Simulation summary

| compound | space group | case | method | remark | result |
|---|---|---|---|---|---|
| reaction Si3H8* → SiH3SiH2* + SiH3* on Si-terminated CoSi2(111) precovered with 0.7 iPr-dad per nm² | - | 1.49 nm² cell, iPr-dad: 1,4-diisopropyl-1,4-diazabutadiene | rev-vdW-DF2 | this method missed its lab check on clean surfaces' barriers; the clean surface's cell may differ in width | difference in gas-referenced transition-state energy between the covered and clean surfaces (covered − clean) -0.10 eV |
| dissociation step *CC(CF$_{3}$)O → *CF$_{3}$CO + *C on the (100) facet of Ir | - | - | rev-vdW-DF2 | not checked against measurements | reaction energy E$_{rxn}$, non-interacting separate adsorbates -0.89 eV |
| insertion reaction CoCl$_{2}$ + SiF$_{2}$ → Co(SiClF$_{2}$)Cl in the gas phase | - | - | ωB97X-D3(BJ) | a ground state's spin is unsure | Co···Cl separation in the product after cleavage of this bond 3.67 angstrom; MBO(Co···Cl) for the cleaved bond in the product 0.04; interatomic distance R(Co-Si) of the newly created bond in the product 2.40 angstrom; Mayer bond index for the Co-Si bond formed in the product 0.94; interatomic distance R(Si-Cl) of the newly created bond in the product 2.05 angstrom; Mayer bond index for the Si-Cl bond formed in the product 1.17 |
| amorphous In-Ga oxide (In:Ga = 1:1) | - | O atom (bonded to 2 In and 1 Ga at 1.91 to 2.12 Å) (the higher in coupling of 2 such), defect-free, quenched sample 8 | r2SCAN | such values missed their lab check; a learned potential made the glass; the sign means little, as η is near 1 | nuclear quadrupole coupling constant C_Q of ¹⁷O 3.91 MHz; asymmetry parameter of the nuclear quadrupole interaction 0.93 |
| lone vanadium atom on a free-standing one-layer 1H-WS$_{2}$ membrane with a small pore of two neighbouring missing S columns | - | - | HSE06+rVV10 on r2SCAN+rVV10 geometries | not checked against measurements; leaving the opening costs more | E$_{b}$ for penetration through the sheet, from the landing site 2.14 eV |
| amorphous In-Zn oxide (In:Zn = 1:2) | - | O atom (bonded to 1 In and 3 Zn; 3.24 Å from the defect) at interstitial H (charge -1; as H on metal; nearest metals Zn at 1.8 Å, In at 2.0 Å, Zn at 2.8 Å, Zn at 3.0 Å and In at 3.0 Å) | r2SCAN | not checked against measurements; a learned potential made the glass; usually not the lowest form at this charge; without the cell's charged background, about 0.2 eV higher per unit of positive charge; with the core hole its sign may differ | initial-state contribution to the O 1s binding energy shift from the average over O atoms in the defect-free film -0.11 eV; O 1s binding energy shift in the initial-state approximation, relative to the same atom without the defect -0.07 eV |
| monoclinic ZrO2 | P21/c | Cl on O's site next to N on O's site, charge -1, spin 1/2, on the O site with 4 Zr at a mean 2.21 Å and the O site with 3 Zr at a mean 2.09 Å, about C1 symmetry, nucleus: Zr with 6 O at 2.10 to 2.28 Å and 1 Cl at 2.42 Å, with the most spin | PBEsol on HSE06 geometries | hardly checked against measurements for such a metal; the orbital term is left out, and may be large; the isotropic part lacks core polarization | ⁹¹Zr dipolar hyperfine term T (A∥ = a$_{iso}$ + 2T) -8.74 MHz |
| gallium zinc oxide (amorphous, 1 Ga per 1 Zn) | - | O atom (bonded to 2 Ga and 1 Zn; to 2 Ga and 2 Zn without the defect; 3.95 Å from the defect) at interstitial H (charge +1; as a hydroxyl; nearest metals Zn at 2.4 Å, Zn at 2.4 Å, Zn at 2.4 Å, Zn at 2.7 Å and Ga at 2.7 Å) | LAK on r2SCAN geometries | such values missed their lab check; a learned potential made the glass | nuclear quadrupole coupling constant C_Q of ¹⁷O 5.03 MHz |
| Si at the Ga site near the SiO$_{2}$-on-GaN polar-face interfaces | - | 3.3 Å from the SiO$_{2}$/Ga-face GaN(0001) interface (interface 1), on the GaN side | r2SCAN | one site in one model; shallow levels aren't counted | stable charge state q at E$_{F}$ = E$_{V}$ (GaN) 1 e; favored charge state under n-type-limit conditions, E$_{F}$ = E$_{C}$ of GaN 0.00 e |
| Au | Fm-3m | free-standing 0.71 nm thick (111) film, 3 atomic layers, with 6.8 H atoms/nm² adsorbed in an ordered layer on the top face, 300 K, current along [10-1] | PBEsol + non-self-consistent spin-orbit coupling on rescaled r2SCAN geometries | not checked against measurements | Sharvin conductance per unit width with E$_{F}$ shifted by -0.2 eV 6.36 G₀/nm; Sharvin conductance per unit width with E$_{F}$ shifted by -0.1 eV 6.65 G₀/nm; Sharvin conductance per unit width with E$_{F}$ shifted by +0.1 eV 6.27 G₀/nm; Sharvin conductance per unit width with E$_{F}$ shifted by +0.2 eV 6.36 G₀/nm |
| GaN | - | arsenic at the nitrogen position complexed with iron at the gallium position (AsN–FeGa), ground-state structure at each charge state q | DD-r2SCAN | not checked against measurements | lowest principal value of the force dipole tensor at defect charge q = 0 (positive when it dilates the crystal) 20.6 eV; second-largest principal component of the elastic dipole tensor for charge state 0 (positive if the defect expands the lattice) 23.5 eV; P$_{1}$ in the 0 charge state (elastic dipole principal values ordered P$_{1}$ ≥ P$_{2}$ ≥ P$_{3}$, positive for dilatation of the crystal) 23.5 eV |
| cubic Al$_{2}$Pt | No. 225 | cobalt at the platinum position (CoPt), Δμ$_{i}$ ≤ 0 and vacancy E$_{f}$ ≥ 0 as the only bounds on the rich limits, no limits from other compounds | RPBE on r2SCAN geometries | not checked against measurements | solution energy of Co under Pt-rich conditions, relative to bulk Co 1.90 eV; solution energy of Co under Al-rich conditions, relative to bulk Co -0.74 eV |
| GaSb | - | interstitial zinc (Zn$_{\mathrm{i}}$), with 1 × 10²⁰ cm⁻³ of charge-neutral defects | PBEsol (partly with r2SCAN force constants) + T-matrix and Boltzmann transport | the same calculation in r2SCAN missed its lab check; from a small supercell, whose images affect the defect strongly; the host's gap nearly or wholly closes in this functional | mean inverse phonon lifetime at 0.5 THz from defect-induced force-constant changes alone 0.14 ns⁻¹; mean inverse phonon lifetime at 1 THz from defect-induced force-constant changes alone 7.5 ns⁻¹; mean inverse phonon lifetime at 1.5 THz from defect-induced force-constant changes alone 55 ns⁻¹; mean inverse phonon lifetime at 2 THz from defect-induced force-constant changes alone 40 ns⁻¹; mean inverse phonon lifetime at 3 THz from defect-induced force-constant changes alone 15 ns⁻¹ |
| Nb2N | P-31m | C trapped at a vacancy of N, the lowest of the inequivalent N sites, C next to 6 Nb | r2SCAN+rVV10 on rescaled r2SCAN geometries | not checked against measurements; the lowest interstitial has a host atom off its site, which may take a high barrier to reach; in the undisturbed crystal it would dissolve less, bind to vacancies more strongly and perhaps move faster | binding energy of interstitial carbon to the vacancy excluding ZPE (positive for attraction) 2.01 eV; zero-point-corrected vacancy binding energy E$_{bind}$ of interstitial C (ZPE from r2SCAN, positive when binding is favorable) 2.01 eV |
| amorphous Ga-Zn oxide (Ga:Zn = 1:2) | - | O atom (bonded to 2 Ga and 2 Zn; 3.01 Å from the defect) at an O vacancy holding two H (charge +2; as one H on metal and a hydroxyl; the missing O was bonded to 4 Zn; nearest metals Zn at 1.8 Å, Zn at 1.9 Å, Zn at 2.1 Å, Zn at 2.4 Å and Zn at 3.4 Å) | r2SCAN | such values missed their lab check; a learned potential made the glass | nuclear quadrupole coupling constant C_Q of ¹⁷O -3.73 MHz; asymmetry parameter of the nuclear quadrupole interaction 0.49 |
| AlN | - | calcium at the aluminum position complexed with gallium at the aluminum position (CaAl–GaAl), charge +1, spin 1, about C1 symmetry, nucleus: Al with 4 N at 1.85 to 1.90 Å, 1.9 Å from the atom with the most spin | DD-PBE0 on HSE06 geometries | the isotropic part lacks core polarization | ²⁷Al isotropic hyperfine coupling constant -14.1 MHz; ²⁷Al anisotropic hyperfine constant b (A∥ = a + 2b) 0.43 MHz |
| orthorhombic IrSi | No. 62 | one I atom captured by the Ir monovacancy | PBEsol on rescaled r2SCAN geometries | not checked against measurements; the lowest interstitial has a host atom off its site, which may take a high barrier to reach; the small cell strains the interstitial, raising its energy | log10 of the vacancy concentration per host atom required to trap 50% of the I at 100 °C -32.8; log10 of the vacancy concentration per host atom required to trap 50% of the I at 400 °C -18.1; log10 of the vacancy concentration per host atom required to trap 50% of the I at 800 °C -11.3 |
| h-BN | No. 194 | aluminum at the boron position complexed with a boron-on-nitrogen antisite defect (AlB–BN), at the measured lattice, charge +3, spin 1/2, about Cs symmetry, nucleus: N with 4 B at 1.54 to 1.57 Å, 1.57 Å from the atom with the most spin | r2SCAN on HSE06 geometries | in a test radical the isotropic part was over 25% off the all-electron value | a$_{iso}$(¹⁴N) 6.53 MHz; dipolar hyperfine coupling T of ¹⁴N (A∥ = A$_{iso}$ + 2T) 1.75 MHz |
| ceria (CeO$_{2}$) | - | lithium at the cerium position (LiCe), Δμ$_{i}$ = 0 for all elements, relative to the elemental phases | rev-vdW-DF2 with HSE06 band edges | not checked against measurements | E$_{form}$ (E$_{F}$ at midgap) 9.09 eV; favored charge state for the Fermi level at the gap center -3 e |
| isolated Zn adatom on Re(0001) at an A step (square microfacet) | - | - | r2SCAN+rVV10 | - | E(step foot) − E(terrace) -0.742 eV |
| reaction of gaseous Pt(CH$_{3}$)$_{2}$(cod) with SiH(CH$_{3}$)$_{3}$ to give PtH(CH$_{3}$)(cod) and Si(CH$_{3}$)$_{4}$ | - | cod: 1,5-cyclooctadiene | ωB97M-V//ωB97X-D3(BJ) | not checked against measurements; part of the path wasn't followed, so the barrier may be higher | enthalpy change at 298 K from the separated reactants to the singlet activated complex of step 2 of 2 74.1 kJ mol⁻¹ |
| amorphous InGaZnO4 of low density (5.53 g/cm³) | - | O atom (bonded to 3 In; to 4 In without the defect; 2.52 Å from the defect) at an O vacancy holding two H (charge 0; as two H on metals; the missing O was bonded to 3 In and 1 Ga; nearest metals Ga at 1.9 Å, In at 2.3 Å, In at 2.4 Å, In at 2.8 Å and Zn at 3.3 Å) | HSE06 on r2SCAN geometries | such values missed their lab check; a learned potential made the glass; includes a lasting rearrangement of the glass | nuclear quadrupole coupling constant C_Q of ¹⁷O -4.37 MHz |
| indium gallium oxide (amorphous, 1 In per 5 Ga) | - | Ga atom (neighbours O at 1.81, 1.88 and 2.00 Å; nearest metal Ga at 2.81 Å; 3.19 Å from the defect) with the most spin in its sphere at an O vacancy holding one H (charge 0; as H on metal; the missing O was bonded to 3 Ga; nearest metals Ga at 2.1 Å, Ga at 2.3 Å, Ga at 2.5 Å, Ga at 3.2 Å and In at 3.4 Å) | r2SCAN | not checked against measurements; a learned potential made the glass; this method's Ga and In couplings were 30 to 70% too small in two measured radicals; the isotropic part lacks core polarization; this form is never the stable one in HSE06 | a$_{iso}$ for ⁶⁹Ga 2665 MHz; gallium-69 principal hyperfine value of least magnitude 2595 MHz; ⁶⁹Ga hyperfine tensor eigenvalue of second-largest magnitude 2598 MHz; ⁶⁹Ga hyperfine tensor eigenvalue of greatest magnitude 2802 MHz |
| surface step CH$_{3}$CH$_{2}$OH* + Br* → CH$_{3}$CH$_{2}$O* + HBr* on an Mo(110) slab carrying 5.3 preadsorbed Br atoms per nm² | - | slab cell with a surface area of 1.12 nm² | harmonic transition-state theory on RPBE//rev-vdW-DF2 | the layer rearranges into a higher form than its reference, and a lower one may exist | common logarithm of the rate constant of the forward reaction in s⁻¹ per site, at 200 °C and unit coverages -2.2; common logarithm of the rate constant of the forward reaction in s⁻¹ per site, at 300 °C and unit coverages 0.2; common logarithm of the rate constant of the forward reaction in s⁻¹ per site, at 400 °C and unit coverages 2.0; common logarithm of the rate constant of the back reaction in s⁻¹ per site, at 300 °C and unit coverages 9.8 |